DFT results

compound & space group & case & method & remark & result \\
\hline
adsorbed SiH$_{3}$ on the mixed Ru/Si-terminated (110) surface of CsCl-type RuSi with a precoverage of 8.2 Cl atoms per nm² & - & slab cell with a surface area of 0.97 nm² & rev-vdW-DF2 & the surface itself rearranges; the layer has a lower arrangement that the search missed; the search may have missed a lower arrangement of the layer & shortest Si-Si bond length at the adsorbate/surface interface 2.30 angstrom; minimum bond length from adsorbed-species silicon to surface ruthenium 2.44 angstrom; minimum bond length from adsorbed-species hydrogen to surface ruthenium 1.69 angstrom; longest Si-H bond length in the adsorbate 1.73 angstrom \\
Ga on Mo's site in free-standing monolayer 2H-MoTe2 & - & - & r2SCAN+rVV10 & a lower bound, as the guest's own compounds aren't counted; not checked against measurements & formation energy of the neutral defect (Mo-rich, Ga from solid Ga) 2.86 eV; formation energy of the neutral defect (Te-rich, Ga from solid Ga) 2.20 eV \\
O vacancy with 2 N in place of 2 O beside it near the interface of amorphous SiO2 on β-Ga2O3(-201) & - & 1.0 Å from interface 1 on the β-Ga$_{2}$O$_{3}$ side & HISS & one site in one model; the defect moves or rebonds away from this site; includes a wider rearrangement of the stack; not checked against measurements & passivation reaction energy (negative if exothermic) exchanging atoms with N2 molecules and O2 molecules (Fermi level at mid-gap of β-Ga2O3) 6.24 eV \\
SiH3SiH2 adsorbed on Ru(10-15) precovered with 1.8 acac per nm² & - & 1.69 nm² cell, acac: acetylacetonate & rev-vdW-DF2 & an adsorbate has partly split; an adsorbed state may be short-lived & q$_{Bader}$(ads) 0.48 e; work function shift upon adsorption -0.13 eV; largest harmonic frequency of the adsorbed species 2116 cm-1 \\
amorphous In2O3 & - & O atom (bonded to 3 In at 2.06 to 2.12 Å) (the higher in coupling of 2 such), defect-free, quenched sample 6 & r2SCAN with semicore states & such values missed their lab check; a learned potential made the glass & oxygen-17 quadrupolar coupling C_Q 5.85 MHz \\
Si & Fd-3m & O_Si at the perfect screw dislocation, Burgers vector 1/2⟨110⟩, line along ⟨110⟩, core structure: glide set, reconstructed with a double period, one defect per 15.4 Å of line & r2SCAN & this method missed its lab check & defect–dislocation interaction energy at defect charge q = 0, with attraction counted as positive 2.38 eV \\
SnSSe/PtSe$_{2}$ van der Waals bilayer sliding from AbC AcB to AbC BaC stacking, upper SnSSe layer with Se facing PtSe$_{2}$, S facing vacuum and Sn in between & - & stacking written from the bottom layer up, anion sites capitalized, lattice mismatch fully accommodated by strain & rev-vdW-DF2 & not checked against measurements; sensitive to the choice of valence shells & E$_{b}$ in AbC BaC stacking 18.96 meV/Å²; E$_{b}$ for sliding out of AbC BaC stacking 18.44 meV per unit cell; ΔE$_{b}$/A for sliding out of AbC BaC stacking 1.527 meV/Å²; E$_{b}$ for sliding out of AbC AcB stacking 15.63 meV per unit cell; maximum lateral shear stress between the layers, starting from AbC BaC stacking 319 MPa \\
β-Ga2O3 & C2/m & Mg on Ga's site next to Zn on Ga's site, charge -1, spin 1/2, on the Ga site with 4 O at a mean 1.84 Å and the Ga site with 6 O at a mean 2.00 Å, about C1 symmetry, nucleus: Ga with 4 O at 1.83 to 1.87 Å, 3.36 Å from the atom with the most spin & PBEsol on HSE06 geometries & the isotropic part lacks core polarization & isotropic hf interaction constant a of ⁶⁹Ga -18.4 MHz; b(⁶⁹Ga) (axial hf term, A∥ = a + 2b) 0.66 MHz \\
interstitial oxygen near the HfO$_{2}$/Si(001) heterointerface & - & 0.9 Å into the Si from interface 2, the lower (001) face of Si against HfO2, bonded to 2 Si at charge 0, bonded to 2 Si at charge -2, Fermi level at the VBM of Si, against O2 molecules & HISS & one site in one model; not checked against measurements & formation energy (q = 0) -3.84 eV \\
Si dangling bond (backed by three O) with added O near the interface of SiO2 on Si0.75Ge0.25(001) strained to Si & - & within non-crystalline SiO$_{2}$, 3.6 Å from interface no. 2 & HISS & one site in one model; the site was built around H, so may be tight; a lower structure may be missing; the passivant also bonds to other atoms; not checked against measurements & binding energy of O relative to a free O atom (positive if bound), charge state -1 before and after binding 7.21 eV; binding energy with respect to free atomic oxygen (positive if favorable) for a Fermi level at the Si$_{0.75}$Ge$_{0.25}$ valence band edge 5.21 eV; binding energy with respect to free atomic oxygen for a mid-gap Fermi level in Si$_{0.75}$Ge$_{0.25}$ (positive means favourable) 5.81 eV; E$_{b}$ vs. free O atom (E$_{F}$ = E$_{c}$ of Si$_{0.75}$Ge$_{0.25}$, > 0 if bound) 6.39 eV \\
Ti$_{3}$SiC$_{2}$ & P6$_{3}$/mmc & vacancy-mediated migration of Fe, occupying the Si lattice site, associated with a missing Si atom & RPBE on r2SCAN geometries & not checked against measurements; a lower path may be missing; activation energies built on it missed their lab check & migration energy in the (001) plane 0.81 eV; E$_{saddle}$,max (solute hops) − E$_{min}$ (solute–vacancy pair) 0.59 eV \\
In-Ga-Zn oxide (amorphous, 3:1:2 metal atomic ratio) & - & In atom (bonded to 6 O; 3.89 Å from the defect) at an O vacancy holding one H (charge +1; as H on metal; the missing O was bonded to 1 In and 2 Zn; nearest metals Zn at 1.9 Å, Zn at 2.0 Å, In at 2.1 Å, In at 3.3 Å and Ga at 3.4 Å) & HSE06 on r2SCAN geometries & such values missed their lab check, which had only other elements; a learned potential made the glass & ¹¹⁵In quadrupolar coupling constant C_Q -112 MHz \\